First-principles data

## GeTe [Pnma]
AMSET without the carriers' screening of phonons (r2SCAN's bands fitted to HSE06's, with spin-orbit coupling) results
electron drift mobility μ computed using AMSET at a carrier density of 10¹⁹ cm⁻³ and 300 K: 203 cm²/Vs